First-principles data

Calculations on VRuNi₂ (space group P4/mmm, No. 123) with HSE06 yield an elastic stiffness c13 of 182.3 GPa, an elastic stiffness c33 of 410.2 GPa, an elastic stiffness c44 of 157.0 GPa, a Poisson's ratio (Voigt–Reuss–Hill average) of 0.297, a longitudinal wave speed cL in a polycrystal of 6.678 km/s and a transverse sound velocity vt of the polycrystalline aggregate of 3.590 km/s.

Calculations on YRh2Ga3 (space group P6/mmm) with PBEsol yield a resistivity ρ at 300 K of 34.7 μΩ cm.

Calculations on LaAgZnAl₂ (space group Imm2, No. 44) with PBEsol yield a V/N of 20.2 Å³ per atom.

Calculations on ordered Cd₀.₂Hg₀.₂Zn₀.₆Te (space group Imm2, No. 44) with Stillinger-Weber (force field) yield a modulus of rigidity (Hill average) of 18.66 GPa, an aggregate Young's modulus Y (VRH) of 49.59 GPa, a Poisson's ratio (Voigt–Reuss–Hill average) of 0.329, a longitudinal wave speed cL in a polycrystal of 3.419 km/s, a transverse sound velocity vt of the polycrystalline aggregate of 1.728 km/s and a θD from the mean sound velocity of 184.6 K.